{"formula": "C12H24Br2FeN24O6", "sg": "P-1", "xc": "r²SCAN+rVV10", "elastic constant C11 [GPa]": 30.7, "elastic constant C12 [GPa]": 20.6, "elastic constant C13 [GPa]": 20.7, "elastic constant C22 [GPa]": 42.6, "elastic constant C23 [GPa]": 20.5, "elastic constant C33 [GPa]": 89.0}
{"formula": "Mn2Au6Al", "sg": "P4_2/mnm", "xc": "r²SCAN", "E_f [eV per atom]": -0.30}